Calculated properties

Calculations on SrPtSb (P6̄m2, No. 187) (+1.5% biaxial strain in the (0001) plane, other dimensions held) with PBEsol (remark: without LO-TO splitting) yield a highest Γ-point phonon frequency of 174 cm⁻¹.
With PBE, we obtain for PbCdSeTe (Pmm2, No. 25) (remark: without LO-TO splitting) a highest Γ-point phonon frequency of 146 cm⁻¹.
With PBEsol, we obtain for ordered PbZr₀.₅Ti₀.₅O₃ (Pmm2, No. 25) (remark: without LO-TO splitting) a highest Γ-point phonon frequency of 714 cm⁻¹.
Calculations on HfWAl (P-6m2) with PBEsol (remark: without LO-TO splitting) yield a highest Γ-point phonon frequency of 237 cm⁻¹.